| formula | symmetry | system | theory | remark | result |
|---|---|---|---|---|---|
| surface reaction CCHCH2CHCCHCH2CO(ads) + O(ads) → CCHCH2CHCCHCHCO(ads) + OH(ads) on Pt(111) | - | - | harmonic transition-state theory on r2SCAN+rVV10//rev-vdW-DF2 | the same calculation in rev-vdW-DF2 missed its lab check on barriers | lg(kf/s⁻¹) at 200 °C, site-normalised, unit coverages -0.6; lg(kf/s⁻¹) at 300 °C, site-normalised, unit coverages 1.8; lg(kf/s⁻¹) at 400 °C, site-normalised, unit coverages 3.5; log10 kb (s⁻¹ per site, unit coverages) at 300 °C 0.4 |
| a-InGaZnO4 | - | reaction Zn-O + H2 → Zn-H + H-O of one molecule with one Zn-O bond, at one 2.05 Å bond picked as typical, with the attacked Zn bonded to 5 O, and the leaving O to 2 In and 2 Zn at angles of 94°, 101° and 118° to the bond, in the product | r2SCAN+rVV10 | a learned potential made the glass; other bonds change too; reducing the cations instead may be far more favourable | distance of the departing oxygen atom from the attacked zinc atom 2.87 Å; separation between the Zn under attack and the incoming molecule's attacking H 1.67 Å; d(H_attacking–H_transferred) 3.29 Å; distance d(O–H) between the leaving and transferred atoms 1.04 Å |
| perovskite-type BaTiO3/CaTiO3 superlattice with (111) interfaces | - | 1 and 1 cation planes in turn, stress-free | HSE06 on r2SCAN+rVV10 geometries | not checked against measurements | formation energy relative to 0.5 perovskite BaTiO3 + 0.5 perovskite CaTiO3 207.4 meV per formula unit |
| CH3C(CH2)CH3* → CH3C(CH)CH3* + H* on Ni(111) | - | - | rev-vdW-DF2 | not checked against measurements | reaction energy with each species adsorbed separately -0.02 eV |
| hexagonal La2O3 with a bare (0001) surface | - | C atom (bonded to 3 H and Si; one of 3 alike) of intact adsorbed SiMe3(NMe2), coverage 0.83 per nm² | PBEsol ΔSCF on r2SCAN+rVV10 geometries | not checked against measurements; a little less sure, as it converged slowly | C 1s binding energy shift vs. C bound to 3 H and Si in gas-phase DMATMS -0.79 eV |
| ordered Hf0.5Zr0.5O2 | Pc, No. 7 | defect pair of a Sr atom occupying a Hf lattice site and a Sr atom occupying a Hf lattice site, polar orthorhombic phase, Hf and Zr in alternate (001) planes, charge -1, spin 1/2, about C1 symmetry, nucleus: Sr with 8 O at 2.34 to 3.08 Å, part of the defect, 3.51 Å from the atom with the most spin | HSE | this charge is never the stable one; the isotropic part lacks core polarization | ⁸⁷Sr principal hyperfine coupling constant of smallest magnitude -0.04 MHz; principal HFCC A(⁸⁷Sr), intermediate in magnitude -0.04 MHz; ⁸⁷Sr hyperfine principal component Azz (largest in magnitude) -0.27 MHz |
| amorphous indium-zinc oxide (1:5 In:Zn) | - | 12 O atoms (those within 4 Å of the defect) at an O vacancy holding one H (charge +1; as H on metal; the missing O was bonded to 4 Zn; nearest metals Zn at 1.9 Å, Zn at 2.0 Å, Zn at 2.1 Å, Zn at 3.1 Å and Zn at 3.1 Å) | r²SCAN | not checked against measurements; a learned potential made the glass; without the cell's charged background, about 0.2 eV higher per unit of positive charge | mean O 1s binding energy shift in the initial-state approximation, relative to the same atoms without the defect -0.18 eV |
| cubic rocksalt (B1) GaN with magnesium and germanium substituting 25% and 25% of the cations, respectively | - | stress-free, one quasi-random Ga24Mg12Ge12N48 cell | GGA-PBEsol | not checked against measurements | lattice parameter a 4.237 Å |
| a free-standing (0001) film of 7 cation layers cut from wurtzite (P63mc) AlN | - | 2×2 cell, with 3 × (OH⁻ added on the positive face and H⁺ added on the negative face), doped with 1 In for Al per 33 Å² cell, dopants in the outermost cation layer at the polarization's positive face | LDA on r2SCAN+rVV10 geometries | the same calculation in r2SCAN+rVV10 missed its lab check | E_seg(In) vs. slab center, negative means segregation is favored -1.033 eV per In |
| amorphous indium gallium zinc oxide with an atomic ratio of In:Ga:Zn = 10:1:1 | - | O atom (bonded to 4 In; 3.97 Å from the defect) at interstitial H (charge +1; as a hydroxyl; nearest metals In at 2.8 Å, In at 2.9 Å, In at 2.9 Å, In at 3.0 Å and In at 3.0 Å) | r²SCAN | such values missed their lab check; a learned potential made the glass; includes a lasting rearrangement of the glass; the sign means little, as η is near 1 | electric quadrupole coupling constant C_Q of the O-17 nucleus 1.86 MHz; η (EFG) 0.91 |
| aqueous peracetic acid oxidizing the Ge-Ge bond of the SiGe model cluster GeH(SiH3)2-GeH3 | - | 3 further explicit waters, etchant at 1 mol/L, one-step oxidation | LC-ωPBE-D3(BJ)/SMD//B3LYP-D4 | this method missed its lab check | ΔGTS relative to separated reactants, 2 Ge-O bond formations, Ge-Ge scission, O-O scission and H transfer, 25 °C 178.6 kJ mol⁻¹ |
| symmetric Σ9 (221)[1-10] tilt boundary with Mn-for-Ni substitution in NiAl (CsCl prototype) | - | 4.06 solute atoms per nm² | PBEsol + Landauer transport | the same calculation in r2SCAN missed its lab check on pure metals' clean boundaries; a lower structure may exist; the functionals differ widely on the added resistance; what a magnetic solute adds depends strongly on the functional; may not be converged | segregation-induced change in GB specific resistance 0.070 fΩ m²; resistance-area product 1.13 fΩ m²; ⟨R⟩, average electron reflection probability 54.7 %; Landauer conductance divided by cross-sectional area 0.4822 ×10¹⁵ S/m² |
| alpha-GaN | - | Ir atom occupying a Ga lattice site, charge -1, spin 3/2, about C3v symmetry, nucleus: Ir with 4 N at 2.11 to 2.14 Å, part of the defect and with the most spin | PBEsol on HSE06 geometries | transition-metal guests' couplings missed their lab check; the orbital term is left out, and may be large; the isotropic part lacks core polarization | anisotropic ¹⁹³Ir hyperfine constant b (A∥ = a + 2b) 1.19 MHz |
| reactant complex of the gas-phase reaction Mo(N(CH3)2)4 + cyclo[OSiH2OSiH2] → Mo(OSiH2OSiH2N(CH3)2)(N(CH3)2)3 | - | singlet; second reactant: a molecular model of a siloxane ring of two Si; surface modeled: silica | PW6B95-D3(BJ)//ωB97X-D3(BJ) (ωB97X-V for some structures) | not checked against measurements | enthalpy minus the summed enthalpies of the isolated reactants, all at 298 K -78.5 kJ mol⁻¹ |
| β-phase Si3N4 (0001) surface functionalized with NH2 at 6.0 groups/nm² and NH at 6.0 groups/nm² | - | etch step (*N)2(*NH)Ti(NH2) + HF(g) → (*N)2(*NH)TiF + NH3(g) (HF replacing NH2; Ti in place of the reacting Si atom), 1.50 nm² cell | r2SCAN+rVV10 | not checked against measurements; a proton is already shared or passed in the adsorbed state | pre-reaction adsorption energy (negative = favorable) -1.17 eV |
| a single Ti adatom on Au(111) under 3% of biaxial tension | - | - | r2SCAN+rVV10 | functionals disagree on its spin | E_hcp − E_fcc -0.051 eV |